Simulation summary

r²SCAN on HSE06 geometries predicts that Zn on Si's site next to interstitial Cu in diamond cubic Si (Fd-3m) (charge +1, spin 1, about C3v symmetry, nucleus: Si with 3 Si at 2.35 Å, 1 Zn at 2.55 Å and 1 Cu at 2.58 Å, with the most spin, mean of 3 alike) (remark: the ground state is unsure; probably depends on the cell's size) has a spin density integrated over the atom's Voronoi cell of 0.166 electrons.

DD-PBE0 on HSE06 geometries gives B on Si's site next to O on C's site in 4H-SiC (P63mc) (4H polytype, charge 0, spin 1/2, on the hexagonal site of C and the quasi-cubic site of Si, about Cs symmetry, nucleus: Si with 4 C at 1.88 to 1.90 Å, 2.64 Å from the atom with the most spin, mean of 2 alike) a spin density integrated over the atom's Voronoi cell of 0.034 electrons.

PBEsol on HSE06 geometries predicts that a Hf-site vacancy in o-HfO2 (#29) (charge -1, spin 1/2, about C1 symmetry, nucleus: Hf with 7 O at 2.05 to 2.31 Å, 4.16 Å from the atom with the most spin) (remark: the state is in doubt; the electron may be partly the host's own) has a spin density integrated over the atom's Voronoi cell of 0.000 electrons.